SnPbSi2O8 (Cmm2) / DFT-PBEsol / energy of formation: -1.90 eV/atom
Zn5Sn3Se8 (R-3m) / DFT-r2SCAN / energy of formation: -0.45 eV/atom
Sb2Se5 (C2/c) / optB86b-vdW (remark: doubtful: it includes the strain energy of another functional's geometry) / energy of formation: -0.01 eV/atom
SrCaPt2Ga4 (Amm2) / TPSS (remark: doubtful: it includes the strain energy of another functional's geometry) / energy of formation: -0.73 eV/atom
NaFeI4 (I-4) / DFT-HSE06 (remark: not the ground state; doubtful: it includes the strain energy of another functional's geometry) / energy of formation: -0.84 eV/atom
Ga2S5 (C2/m) / r2SCAN+rVV10 / energy of formation: -0.51 eV/atom
TaMoPd10 (C2/m) / DFT-PBEsol / energy of formation: -0.26 eV/atom
Al2GeSi (Cm) / DFT-HSE06 (remark: doubtful: it includes the strain energy of another functional's geometry) / energy of formation: 0.21 eV/atom
V4Au2CN (P-3m1) / PET-OMAD-S (machine-learned potential) / energy of formation: -0.64 eV/atom
AgBTeSe (I212121) / DFT-r2SCAN / energy of formation: 0.01 eV/atom
Ga4P2AsSb (I-42m) / DFT-r2SCAN / energy of formation: -0.39 eV/atom
InGaS2 (I4/mcm) / DFT-PBEsol / energy of formation: -0.60 eV/atom
NiZnGaAl (F-43m) / RPA@r2SCAN / energy of formation: -0.04 eV/atom
tristrontium dibismuthide (R-3) / DFT-r2SCAN / energy of formation: -1.12 eV/atom
Ta3TiRh2 (P4mm) / MS-B86bl / energy of formation: -0.37 eV/atom
MgZn5S4Se2 (P3m1) / DFT-r2SCAN / energy of formation: -1.04 eV/atom